Simulation summary

formula, symmetry, system, functional, result
LiBeSb(10-12) surface, "P63mc, No. 186", -, r²SCAN, surface energy 0.78 J/m2
Nd2Al3Si, "P6/mmm, No. 191", -, r²SCAN, shear modulus 60 GPa; Young's modulus 143 GPa
chalcopyrite zinc germanium diphosphide(110) surface, -, -, r2SCAN+rVV10, ionization energy 5.56 eV
Ba2MgTe3, Pnma, compare: mixture, RPBE, volume in RPBE 39.93 Å³ per atom; formation energy in RPBE -1.489 eV per atom